First-principles data

dicalcium nitride hydride [Fd-3m] by HSE => calculated E_g (direct) 2.48 eV
Sc2Zr5O13 [R3] by HSE => calculated E_g (direct) 5.56 eV, calculated electronic band gap E_g with SOC included 5.45 eV
Gd3InO6 [R-3] by HSE => calculated E_g (direct) 5.20 eV, calculated electronic band gap E_g with SOC included 4.96 eV
Ra2Mn2Bi2O [P63/mmc] by HSE => calculated E_g (direct) 1.40 eV